{"compound": "MgCd2Zn3Te6", "space_group": "Pmm2", "system": "neutral Te vacancy (site 6 of 6), 24-atom cell", "method": "HSE06 hybrid DFT", "calculated widest band gap in the vicinity of the Fermi level [eV]": 1.676, "calculated ε(lowest unoccupied) − ε(highest occupied) [eV]": 1.676}